Computed values

Formula, System, Functional, Shortest bond from adsorbate C to surface Ta [Å], Shortest bond from adsorbate Ga to surface C [Å], Largest change in Ga-C bond length on adsorption [Å]
GaMe3 adsorbed on bare TaC(100), "coverage 0.78 per nm², intact", r2SCAN+rVV10, 2.66, 2.12, 0.083